## Rb₂SrPbF₆ (P2₁/c), element: F, temperature: 800, vacancies: 0
PET-MAD corrected by r2SCAN+U, by classical dynamics results
E_a for F diffusion (perfect lattice, DFT-corrected MLIP-MD): 0.93 eV